Simulation summary

the gas-phase reaction Ni(CH2CHCH2)Cp → NiCp + CH2CHCH2 by r2SCAN+rVV10//PBE0-D3(BJ) (remark: not checked against measurements) => reaction enthalpy at 298 K 349.9 kJ/mol
gas-phase reaction Al(dmap)Cl2 → Al(CH3N(CH2)CH3)Cl2 + CH3CHO, dmap: 1-dimethylamino-2-propoxide by optB88-vdW//PBE0-D3(BJ) (remark: not checked against measurements) => reaction enthalpy at 298 K 256.4 kJ/mol
gas-phase reaction RuOF4 → RuF4 + O by optB88-vdW//PBE0-D3(BJ) (remark: not checked against measurements) => reaction enthalpy at 298 K 442.1 kJ/mol
gas-phase reaction Ti(NMe2)3(OiPr) → TiH(NMe2)3 + Me2CO by r2SCAN-D4//PBE0-D3(BJ) (remark: not checked against measurements) => reaction enthalpy at 298 K 215.4 kJ/mol
gas-phase abstraction Ir(MeCp)(cod) + H → Ir(cyclo[CH2CH2CHCHCH2CHCHCH])(MeCp) + H2, cod: 1,5-cyclooctadiene by ωB97M-V//ωB97X-D3(BJ) (remark: this method missed its lab check on transition metals' reaction enthalpies) => enthalpy of reaction at 298 K -46.8 kJ/mol, reaction Gibbs free energy (T = 100 °C, p = 1 bar) -57.2 kJ/mol, reaction Gibbs free energy (T = 200 °C, p = 1 bar) -60.3 kJ/mol, reaction Gibbs free energy (T = 300 °C, p = 1 bar) -63.5 kJ/mol, reaction Gibbs free energy (T = 400 °C, p = 1 bar) -66.7 kJ/mol
gas-phase abstraction from BBr3 by SiCl3 to form BBr2 and SiBrCl3 by r2SCAN-D4//ωB97X-D3(BJ) => enthalpy of reaction at 298 K 29.7 kJ/mol
gas-phase reaction TiCp(NMe2)3 + H2 → TiCpH(NMe2)2 + HNMe2 by ωB97M-V//PBE0-D3(BJ) (remark: not checked against measurements) => reaction enthalpy at 298 K 59.1 kJ/mol, Gibbs free energy change of the reaction at 298 K and 1 bar 43 kJ/mol, Gibbs free energy change of the reaction at 500 K and 1 bar 31 kJ/mol, Gibbs free energy change of the reaction at 700 K and 1 bar 21 kJ/mol
the gas-phase reaction Ru(allyl)2(cod) + H2 → Ru(allyl)H(cod) + propene, cod: 1,5-cyclooctadiene by ωB97M-V//PBE0-D3(BJ) (remark: not checked against measurements; a species has a lower, rearranged form) => reaction enthalpy at 298 K 57.4 kJ/mol, Gibbs free energy change of the reaction at 298 K and 1 bar 27 kJ/mol, Gibbs free energy change of the reaction at 500 K and 1 bar 8 kJ/mol, Gibbs free energy change of the reaction at 700 K and 1 bar -9 kJ/mol
gas-phase reaction CH3NCHC(CH2)OH → CH2NCHC(CH2)OH + H by ωB97M(2)//PBE0-D3(BJ) (remark: not checked against measurements) => reaction enthalpy at 298 K 358.1 kJ/mol
gas-phase reaction CH3CH(CH3)NC(CH3)NC(CH3)CH3 → CH3C(CH3)NC(CH3)N + CH3CHCH3 by PBE0-D3(BJ) (remark: not checked against measurements) => reaction enthalpy at 298 K 306.3 kJ/mol, ΔS_reaction (T = 298 K, P = 1 bar) 208 J/(mol K)
the gas-phase reaction ZnH(OiPr) → Zn + iPrOH by ωB97M-V//PBE0-D3(BJ) (remark: not checked against measurements) => reaction enthalpy at 298 K 25.2 kJ/mol, Gibbs free energy change of the reaction at 298 K and 1 bar -9 kJ/mol, Gibbs free energy change of the reaction at 500 K and 1 bar -34 kJ/mol, Gibbs free energy change of the reaction at 700 K and 1 bar -59 kJ/mol
gas-phase formation of WClF5 and AlCl2F from WF6 and AlCl3 via ligand exchange by PW6B95-D3(BJ)//ωB97X-D3(BJ) (remark: not checked against measurements) => enthalpy of reaction at 298 K 10.9 kJ/mol